Calculated properties

DFT-LDA gives Pd5Ag in C2/m a V/N of 14.4 A^3/atom.
MACE-MPA-0+D3(BJ) (machine-learned potential) predicts that Hg2Mg4S3Se3 in P3m1 has a V/N of 25.5 A^3/atom.
DFT (PBEsol) predicts that B4 Sb5 Sc1 in I-4, tetragonal has a V/N of 20.7 A^3/atom.
DFT (PBEsol) gives Ba2N6IBr in Pm a V/N of 21.0 A^3/atom.